[DFT-r2SCAN] Sr2SnO4 (Pbam): nearest-neighbour bond length d(Sn–O) = 2.02 Å, nearest-neighbour bond length d(Sr–O) = 2.49 Å
[r2SCAN+rVV10] KCuInCl₅ (C2/c, monoclinic): nearest-neighbour bond length d(Cu–Cl) = 2.27 Å, nearest-neighbour bond length d(In–Cl) = 2.53 Å, nearest-neighbour bond length d(K–Cl) = 3.06 Å
[DFT-r2SCAN] La2CF (R3m): nearest-neighbour bond length d(La–C) = 2.59 Å, nearest-neighbour bond length d(La–F) = 2.81 Å
[DFT-r2SCAN] Sr₆GaAl (I4/mmm, tetragonal): nearest-neighbour bond length d(Sr–Al) = 3.41 Å, nearest-neighbour bond length d(Sr–Ga) = 3.41 Å, dNN(Sr–Sr) = 3.73 Å
[DFT-r2SCAN] CeCrGe3 (P63/mmc): nearest-neighbour bond length d(Cr–Ge) = 2.54 Å, nearest-neighbour bond length d(Ce–Ge) = 3.09 Å
[r2SCAN+rVV10] CsTl₃Br₆ (P2₁/c, monoclinic): nearest-neighbour bond length d(Tl–Br) = 2.74 Å, nearest-neighbour bond length d(Cs–Br) = 3.46 Å
[r2SCAN+rVV10] Rb₃TbEr₂S₆ (C2/m, monoclinic): nearest-neighbour bond length d(Er–S) = 2.73 Å, nearest-neighbour bond length d(Tb–S) = 2.76 Å, nearest-neighbour bond length d(Rb–S) = 3.28 Å
[DFT-r2SCAN] NiPt₃ (R3̄m, rhombohedral): nearest-neighbour bond length d(Ni–Pt) = 2.59 Å, dNN(Pt–Pt) = 2.74 Å
[DFT-r2SCAN] Li4TlInBi2 (P4/mmm): nearest-neighbour bond length d(Li–Bi) = 3.07 Å, nearest-neighbour bond length d(Li–In) = 3.07 Å, nearest-neighbour bond length d(Li–Tl) = 3.09 Å
[DFT-r2SCAN] Rb₂SmTmO₄ (P2/m, monoclinic): nearest-neighbour bond length d(Tm–O) = 2.27 Å, nearest-neighbour bond length d(Sm–O) = 2.36 Å, nearest-neighbour bond length d(Rb–O) = 2.89 Å
[DFT-r2SCAN] Nb₁₄FePt (P4/mmm, tetragonal): nearest-neighbour bond length d(Nb–Fe) = 2.79 Å, dNN(Nb–Nb) = 2.81 Å, nearest-neighbour bond length d(Nb–Pt) = 2.84 Å
[DFT-r2SCAN] Y₃MgRh₄ (R3̄m, rhombohedral): nearest-neighbour bond length d(Y–Rh) = 2.77 Å, nearest-neighbour bond length d(Mg–Rh) = 2.86 Å